Simulation summary

At the r²SCAN level, an In atom (bonded to 5 O; to 6 O without the defect; 2.47 Å from the defect) at an O vacancy (charge 0; the missing O was bonded to 2 In and 1 Ga; nearest metals In at 1.5 Å, Ga at 1.7 Å, In at 2.5 Å, Zn at 3.2 Å and In at 3.5 Å) in amorphous InGaZnO4 with a low mass density of 5.53 g cm⁻³ (remark: not checked against measurements; a learned potential made the glass; with the core hole its sign may differ) shows a ΔEB(In 1s, initial state) with respect to the pristine-film In average of 0.32 eV and an initial-state ΔBE(In 1s) vs. the same atom without the defect of 0.30 eV.